Task: estimate the r2SCAN result for interstitial O in 4H-SiC (P63mc) (net spin 1 μB at charge +1 and 0 μB at charge 0, in a metastable form at charge 0) (remark: such values missed their lab check).
Answer: Franck–Condon shift dFC in charge state +1, from the geometry of charge state 0 0.63 eV, mean number of phonons emitted (Huang–Rhys factor) on relaxing in charge state +1 from the charge 0 geometry 14, effective mode energy in charge state +1, one-dimensional +1/0 configuration coordinate 42 meV, Franck–Condon shift dFC in charge state 0, from the geometry of charge state +1 1.33 eV, mean number of phonons emitted (Huang–Rhys factor) on relaxing in charge state 0 from the charge +1 geometry 21 and effective mode energy in charge state 0, one-dimensional +1/0 configuration coordinate 63 meV

Q: What does HSE06 give for the (V(O)–V(In)) defect complex in Ga1 In1 O4 Zn1 (P2/m) (in the cation-ordered cell, at the In site with 6 O nearest neighbours (average bond 2.19 Å) and the O site with 3 In and 1 Zn nearest neighbours (average bond 2.12 Å), spin moment 1 μB for charge +2 and 2 μB for charge +1, with the charge-+2 state metastable) (remark: may be a broken-symmetry spin state; one charge is never the lowest (negative U); one charge would lose its carrier to a band; from an extrapolated curve; such values missed their lab check)?
A: The Franck–Condon shift dFC in charge state +2, from the geometry of charge state +1 is 0.69 eV and the mean number of phonons emitted (Huang–Rhys factor) on relaxing in charge state +2 from the charge +1 geometry is 22.